Computed values

[PBEsol on HSE06 geometries] theta-Al2O3, F_O center, charge 0, spin 1/2, on the O site with 3 Al at a mean 1.79 Å, about Cs symmetry, nucleus: Al with 6 O at 1.84 to 2.01 Å, 3.23 Å from the atom with the most spin, mean of 2 alike (remark: this charge is never the stable one; the isotropic part lacks core polarization): isotropic hyperfine parameter a for ²⁷Al = 38.2 MHz, axial part b of the aluminum-27 hyperfine interaction (A∥ = A_iso + 2b) = 1.30 MHz
[PBEsol on HSE06 geometries] wurtzite AlN in P63mc, N_i center, charge +1, spin 1, about Cs symmetry, nucleus: Al with 4 N at 1.86 to 1.90 Å, 4.43 Å from the atom with the most spin, mean of 2 alike (remark: the isotropic part lacks core polarization): isotropic hyperfine parameter a for ²⁷Al = 3.70 MHz, axial part b of the aluminum-27 hyperfine interaction (A∥ = A_iso + 2b) = 0.61 MHz